Calculated properties

cubic TiRu2Al [Fm-3m, cubic], lattice fixed to that of TiNi2Al; DFT-LDA; DOS within ~0.2 eV of EF: 0.768 states/eV per atom; Fermi velocity averaged over the Fermi surface: 3.807 10⁵ m/s
monoclinic WGeTi [C2/m, monoclinic]; BLYP; DOS within ~0.2 eV of EF: 0.417 states/eV per atom
cubic Au3Ge [Fm-3m, cubic], at 10 GPa; DFT-LDA (remark: doubtful: the result may owe much to the strain of another method's geometry); DOS within ~0.2 eV of EF: 0.176 states/eV per atom; Fermi velocity averaged over the Fermi surface: 12.08 10⁵ m/s
cubic Li3Ag [Fm-3m, cubic], +1.6% (001) biaxial strain; DFT-LDA; DOS within ~0.2 eV of EF: 0.375 states/eV per atom; Fermi velocity averaged over the Fermi surface: 7.434 10⁵ m/s
TaNbCo6 [P4/mmm], +2.4% uniaxial strain along [001]; WC; DOS within ~0.2 eV of EF: 1.061 states/eV per atom
trigonal TaMoCN [P3m1, trigonal]; DFT (PBEsol); DOS within ~0.2 eV of EF: 0.260 states/eV per atom
monoclinic NiAl7 [C2/m, monoclinic], -2.25% (001) biaxial strain; DFT (PBEsol) (remark: doubtful: the k-mesh, or the interpolation on it, may be too coarse); DOS within ~0.2 eV of EF: 0.397 states/eV per atom
hexagonal Ag6SbBi [P-6m2, hexagonal]; DFT-LDA (remark: doubtful); DOS within ~0.2 eV of EF: 0.222 states/eV per atom
antiperovskite Sc3InN [Pm-3m, cubic]; DFT-LDA; DOS within ~0.2 eV of EF: 0.463 states/eV per atom
monoclinic PdNi3Si4 [Pm, monoclinic], +1.5% (001) biaxial strain; DFT (PBEsol); DOS within ~0.2 eV of EF: 0.257 states/eV per atom; elastic strain energy: 4.968 meV atom⁻¹; direction-averaged in-plane stress σip (positive for tension): 4.248 GPa
rhombohedral SnSb2Se2Te2 [R-3m, rhombohedral]; r2SCAN meta-GGA; DOS within ~0.2 eV of EF: 0.296 states/eV per atom
hexagonal LiCu2 [P6/mmm, hexagonal]; PBE+D3(BJ); DOS within ~0.2 eV of EF: 0.277 states/eV per atom; Fermi velocity averaged over the Fermi surface: 9.984 10⁵ m/s
orthorhombic Pd5NiGe3 [Amm2, orthorhombic], +1.2% uniaxial strain parallel to [010]; DFT (PBE); DOS within ~0.2 eV of EF: 0.234 states/eV per atom
SnSSe, two-dimensional structure, lattice fixed to that of WSSe; r2SCAN meta-GGA; DOS within ~0.2 eV of EF: 0.485 states/eV per atom
rhombohedral LiAc4HgGe2 [R-3m, rhombohedral], +2% uniaxial strain parallel to [0001]; DFT (PBEsol); DOS within ~0.2 eV of EF: 0.912 states/eV per atom; elastic strain energy: 1.826 meV atom⁻¹; uniaxial stress σ (positive in tension): 1.009 GPa
orthorhombic PdNiSi2 [Pmc21, orthorhombic]; DFT (PBEsol); DOS within ~0.2 eV of EF: 0.278 states/eV per atom